First-principles data

- Bi located at the Σ5 (001) twist grain boundary of bcc Mo, one solute atom per 0.99 nm²: RPBE (remark: the same calculation in r2SCAN missed its lab check) lowest segregation energy, referenced to a substitutional site in bulk Mo (negative values favour segregation) -1.26 eV